Calculations on strontium nickel tin silicide (Sr2Ni2SnSi3) (Cm, No. 8) (-1.5% strain applied along the [100] axis) with r2SCAN meta-GGA yield a longest distance from Sr to its first shell of neighbours of 3.661 Å and a mean transverse strain of 0.344 %. Calculations on HgSrGeSe4 (Ama2, No. 40) (2 GPa) with r2SCAN meta-GGA yield a longest distance from Sr to its first shell of neighbours of 3.268 Å and a change in volume of -5.270 %.